Bi_As or Bi_P at the In0.5Al0.5As/InP(001) interface, 1.43×10¹⁴ per cm² | HSE06 | energy relative to the main interface site (in place of P, in the interior of InP): 0.04 eV | energy relative to the main interface site (in place of P, in the fourth atomic layer of InP): 0.03 eV | energy relative to the main interface site (in place of P, in the second atomic layer of InP): 0.00 eV | energy relative to the main interface site (in place of As, in the interior of In0.5Al0.5As): 0.09 eV
Rh(001) on CeO2(111) (fluorite structure) | r2SCAN+rVV10 with HSE06 band edges | electron barrier: 0.87 eV
InPt on an Al2O3 substrate | r²SCAN (remark: a learned potential made the glass) | work function of the parted electrode: 4.144 eV | unrelaxed work of separation: 0.902 J/m²
Pb(111) on Ti-ended CaTiO3(010) (orthorhombic perovskite structure) | r2SCAN+rVV10 (remark: this method failed a lab check: a work of adhesion's change between two substrates) | work of separation: 0.55 J/m² | work of adhesion (at most twice the metal's surface energy): 0.55 J/m² | contact angle: 79 degrees
TaC on β-Ga2O3(100) | r²SCAN | interface energy: 0.94 J/m²
cubic BP(110) with an orthorhombic CrB4(001) overlayer | r2SCAN+rVV10 with HSE06 band edges (remark: this method failed a lab check: a barrier's change between two metals on one substrate) | electron barrier: 1.57 eV | hole barrier: 0.38 eV
cubic HfO2(110)/orthorhombic Sc2S3(001) interface | r2SCAN+rVV10 | work of separation: 1.66 J/m² | shortest distance across: 1.94 Å | interface dipole: -0.69 eV
cubic Cu(110)/tetragonal CuBSe2(110) interface | r2SCAN+rVV10 (remark: this method failed a lab check: work of separation) | work of separation: 1.27 J/m²
tetragonal Zr3GeO8(001) with a cubic NbN(100) overlayer | r2SCAN+rVV10 with HSE06 band edges (remark: this method failed a lab check: a barrier's change between two metals on one substrate) | electron barrier: 1.61 eV | hole barrier: 4.11 eV
PdCoO2 on β-Ga2O3(001) | r2SCAN with HSE06 band edges (remark: this method failed its lab check) | electron barrier: 1.47 eV | hole barrier: 2.71 eV; vs experiment: PdCoO2 on Ga2O3 (β): Schottky barrier for electrons = 1.8 eV (approximate, Schottky diode)
Al0.6875Ga0.3125As0.25P0.625Sb0.125/InxAl1−xP (x = 0.0625) interface, (001) orientation, at the in-plane lattice constant of AlAs0.375P0.625 | HSE06+SOC | electron barrier from the first layer into the second: -0.226 eV | hole barrier from the first layer into the second: 0.707 eV | theoretical first layer's gap: 1.659 eV | theoretical second layer's gap: 2.141 eV
I4/m Ga2Te5(101) on P-3m1 MgAl2C2(10-11) | r2SCAN+rVV10 with HSE06 band edges | valence offset (film less substrate): 0.60 eV | conduction offset (film less substrate): -0.43 eV